cubic Pb3GeO [No. 221] by DFT (PBEsol) (remark: without LO-TO splitting) -> maximum zone-center phonon frequency (no LO-TO splitting) 132 cm-1
monoclinic zinc beryllium sulfide (ZnBe2S3) [No. 9] by PET-MAD-S 1.6 (machine-learned potential) (remark: without LO-TO splitting) -> maximum zone-center phonon frequency (no LO-TO splitting) 578 cm-1
hexagonal lanthanum nickel silicide (La2NiSi3) [No. 189] by PET-OMat-S (machine-learned potential) (remark: without LO-TO splitting) -> maximum zone-center phonon frequency (no LO-TO splitting) 422 cm-1
GaAlTe2 [P-6m2] by rev-vdW-DF2 (remark: without LO-TO splitting) -> maximum zone-center phonon frequency (no LO-TO splitting) 426 cm-1
Cu5Al7 [Amm2] by MACE-MPA-0 (machine-learned potential) (remark: without LO-TO splitting) -> maximum zone-center phonon frequency (no LO-TO splitting) 321 cm-1
rhombohedral SnSi7C3Ge5 [No. 160] by PET-OMat-S (machine-learned potential) (remark: without LO-TO splitting) -> maximum zone-center phonon frequency (no LO-TO splitting) 723 cm-1
hexagonal Sr-Pd-In compound SrPdIn [No. 189] by DFT (PBEsol) (remark: without LO-TO splitting) -> maximum zone-center phonon frequency (no LO-TO splitting) 146 cm-1
C2H6IN [Pbca] by PET-OMAD-S+D3(BJ) (machine-learned potential) (remark: doubtful: it relaxed to a cell whose proportions differ from the given one's by over 8%; without LO-TO splitting) -> maximum zone-center phonon frequency (no LO-TO splitting) 3060 cm-1
tetragonal Sr3In2O5Te [No. 123] by SevenNet-l3i5 (machine-learned potential) (remark: without LO-TO splitting) -> maximum zone-center phonon frequency (no LO-TO splitting) 677 cm-1
Cd3Zn4Te7 [Cm] by SevenNet-l3i5 (machine-learned potential) (remark: without LO-TO splitting) -> maximum zone-center phonon frequency (no LO-TO splitting) 175 cm-1
Ag2In2S3Te [C2] by DFT (PBEsol) (remark: without LO-TO splitting) -> maximum zone-center phonon frequency (no LO-TO splitting) 300 cm-1
orthorhombic iridium copper oxide (IrCuO4) [No. 65] by SevenNet-l3i5 (machine-learned potential) (remark: without LO-TO splitting) -> maximum zone-center phonon frequency (no LO-TO splitting) 705 cm-1